Crystal & Space group & Method & Mean interatomic distance between mercury and its 4 nearest neighbouring atoms [angstrom] & Mean interatomic distance between cadmium and its 4 nearest neighbouring atoms [angstrom] \\
\hline
CdHgIn2Al2O8 & Pm & PBE & 2.247 & 2.196 \\